Calculated properties

* ligand exchange between MoCl$_5$ and SiH$_3$N(CH$_3$)$_2$ to give Mo(N(CH$_3$)$_2$)Cl$_4$ and SiH$_3$Cl in the gas phase: ωB97X-D3(BJ) length of the reacting Mo–Cl bond in the first reactant 2.28 Å, first-reactant Mayer bond order for the Mo–Cl bond that undergoes reaction 1.13, net charge on the Mo atom in reactant 1 by Hirshfeld partitioning 0.65 e, length of the reacting Si–N bond in the second reactant 1.72 Å, BO_Mayer(Si–N) of the reacting bond in reactant 2 1.11, Hirshfeld charge on Si in the second reactant 0.34 e
* TS for the gas-phase reaction of MoCl$_5$ with Si(NH$_2$)(OSiH$_3$)$_3$ to give Mo(NH$_2$)Cl$_4$ and SiCl(OSiH$_3$)$_3$, doublet path; second reactant: a molecular model of an amino group on oxide; surface modeled: silicon oxynitride: ωB97X-D3(BJ) length of the breaking Mo–Cl bond 2.66 Å, Mayer bond order (MBO) of the Mo–Cl bond being broken 0.44, length of the breaking Si–N bond 2.34 Å, Mayer bond order (MBO) of the Si–N bond being broken 0.38, Mo-N distance (forming bond) 1.99 Å, forming-bond Mo-N Mayer BO 0.97